Simulation summary

SevenNet-l3i5 (machine-learned potential) run on LaMnZn2 [P4/mmm], -1.5% equibiaxial strain in (001) finished: E_strain = 1.320 meV atom⁻¹, direction-averaged in-plane stress σip (positive for tension) = -0.744 GPa
SevenNet-l3i5 (machine-learned potential) run on AuTe2I [Pmma], -3% equibiaxial strain in (001) finished: E_strain = 4.851 meV atom⁻¹, direction-averaged in-plane stress σip (positive for tension) = -0.767 GPa
MACE-MPA-0 (machine-learned potential) run on GaAlO3 [R32], -2.4% equibiaxial strain in (10-10) finished: E_strain = 14.05 meV atom⁻¹, direction-averaged in-plane stress σip (positive for tension) = -10.29 GPa
GGA-PBEsol run on ordered Sn0.25Ge0.125Si0.625 [Cm], -2% [100] uniaxial strain finished: E_strain = 3.118 meV atom⁻¹, uniaxial stress (tension positive) = -2.078 GPa
GGA-PBEsol run on GaAlPSb [Pmm2], +1% equibiaxial strain in (010) finished: E_strain = 2.042 meV atom⁻¹, direction-averaged in-plane stress σip (positive for tension) = 1.335 GPa
GGA-PBE run on TaWAl10 [P312], under uniaxial strain of +2.4% in the [11-20] direction, other dimensions fixed finished: E_strain = 5.809 meV atom⁻¹, uniaxial stress (tension positive) = 4.780 GPa
GGA-PBE run on RuIr3O8 [R-3], +2% equibiaxial strain in (11-20) finished: E_strain = 12.28 meV atom⁻¹, direction-averaged in-plane stress σip (positive for tension) = 9.937 GPa
GGA-PBEsol run on ordered Sc0.5In0.5N [R-3m], +2% biaxial strain parallel to (0001), zero out-of-plane strain finished: E_strain = 13.66 meV atom⁻¹, direction-averaged in-plane stress σip (positive for tension) = 9.075 GPa
GGA-PBE run on SnGeSi4N8 [Pm], -0.5% equibiaxial strain in (001) finished: E_strain = 0.674 meV atom⁻¹, direction-averaged in-plane stress σip (positive for tension) = -1.685 GPa
r2SCAN meta-GGA run on ordered Si0.5Ge0.5 [Pmm2], +3% equibiaxial strain in (001) (remark: doubtful) finished: E_strain = 18.60 meV atom⁻¹
CHGNet 0.3.0 (machine-learned potential) run on rutile-type SiO2, +3% [110] uniaxial strain finished: E_strain = 9.513 meV atom⁻¹, uniaxial stress (tension positive) = 12.92 GPa
GGA-PBE run on GeSe, sheet, +1.5% biaxial strain in its plane finished: E_strain = 2.365 meV atom⁻¹, average in-plane stress (tensile positive) = 0.721 N/m
PET-OMat-S (machine-learned potential) run on BaN2 [C2/c], under uniaxial strain of -3.6% in the [100] direction, other dimensions fixed finished: E_strain = 5.512 meV atom⁻¹, uniaxial stress (tension positive) = -2.644 GPa
PET-OMat-S (machine-learned potential) run on RuCuAl2 [Amm2], -1% equibiaxial strain in (001) finished: E_strain = 1.799 meV atom⁻¹, direction-averaged in-plane stress σip (positive for tension) = -2.132 GPa
PET-OMAD-S (machine-learned potential) run on C15 ZrMo2, +0.8% [110] uniaxial strain finished: E_strain = 0.374 meV atom⁻¹, uniaxial stress (tension positive) = 0.851 GPa
SevenNet-l3i5 (machine-learned potential) run on HfZrTi2Si4 [Pm], +2.25% biaxial strain in the (010) plane finished: E_strain = 11.08 meV atom⁻¹, direction-averaged in-plane stress σip (positive for tension) = 4.612 GPa
MEAM (force field) run on MnFe [P4/nmm], +1.5% equibiaxial strain in (001) finished: E_strain = 3.112 meV atom⁻¹, direction-averaged in-plane stress σip (positive for tension) = 2.745 GPa
PET-MAD-S 1.6 (machine-learned potential) run on 21R-SiC [R3m], +1.6% equibiaxial strain in (0001) finished: E_strain = 8.871 meV atom⁻¹, direction-averaged in-plane stress σip (positive for tension) = 8.322 GPa
PET-OMAD-S (machine-learned potential) run on Hf4Zr3N7 [R-3m], strained +3% in shear between [0001] and [1-100] finished: E_strain = 6.125 meV atom⁻¹, stress in shear = 5.614 GPa
HSE06 hybrid DFT run on InSc2AlO6 [R3], +1.5% biaxial strain parallel to (0001), zero out-of-plane strain (remark: doubtful: it includes the strain energy of another functional's geometry) finished: E_strain = -7.644 meV atom⁻¹
PBE+U run on tetragonal perovskite BaTiO3, +2.4% biaxial strain parallel to (100), zero out-of-plane strain (remark: doubtful) finished: E_strain = 13.71 meV atom⁻¹, direction-averaged in-plane stress σip (positive for tension) = 6.154 GPa
SevenNet-l3i5+D3(BJ) (machine-learned potential) run on K2BaSnO4 [C2/m], +2.4% equibiaxial strain in (100) finished: E_strain = 9.003 meV atom⁻¹, direction-averaged in-plane stress σip (positive for tension) = 3.353 GPa
CHGNet 0.3.0 (machine-learned potential) run on LiMg7 [P-6m2], +1% equibiaxial strain in (0001) finished: E_strain = 0.739 meV atom⁻¹, direction-averaged in-plane stress σip (positive for tension) = 0.524 GPa
PET-OMat-S (machine-learned potential) run on RbGaO2 [Fd-3m], +2% biaxial strain in the (001) plane finished: E_strain = 2.316 meV atom⁻¹, direction-averaged in-plane stress σip (positive for tension) = 0.984 GPa
PET-OMat-S (machine-learned potential) run on MnZrO3 [R-3], -0.8% [1-100] uniaxial strain finished: E_strain = 0.435 meV atom⁻¹, uniaxial stress (tension positive) = -1.352 GPa
bond-order (force field) run on Cd3Se2Te [P3m1], under uniaxial strain of +2.25% in the [0001] direction, other dimensions fixed finished: E_strain = 3.542 meV atom⁻¹, uniaxial stress (tension positive) = 1.670 GPa
rev-vdW-DF2 run on h-BN [P6_3/mmc], +1% biaxial strain parallel to (0001), zero out-of-plane strain finished: E_strain = 5.714 meV atom⁻¹, direction-averaged in-plane stress σip (positive for tension) = 10.31 GPa
PET-MAD-S 1.6 (machine-learned potential) run on Ti4C3N [Pm-3m], +1.5% [001] uniaxial strain finished: E_strain = 3.246 meV atom⁻¹, uniaxial stress (tension positive) = 6.736 GPa
PET-OMat-S (machine-learned potential) run on ordered Ge0.2Si0.8C [Cm], +4.5% biaxial strain parallel to (100), zero out-of-plane strain finished: E_strain = 50.79 meV atom⁻¹, direction-averaged in-plane stress σip (positive for tension) = 14.99 GPa
PET-OMAD-S (machine-learned potential) run on SrGa2 [P6/mmm], -0.8% [1-100] uniaxial strain finished: E_strain = 0.413 meV atom⁻¹, uniaxial stress (tension positive) = -0.676 GPa
GGA-PBEsol run on rock-salt YN [Fm-3m], +1.6% equibiaxial strain in (001) finished: E_strain = 7.957 meV atom⁻¹, direction-averaged in-plane stress σip (positive for tension) = 5.720 GPa
GFN1-xTB (tight binding) run on ordered Ga0.5Al0.5P [P-4m2], under uniaxial strain of +1.5% in the [100] direction, other dimensions fixed finished: E_strain = 1.896 meV atom⁻¹, uniaxial stress (tension positive) = 1.830 GPa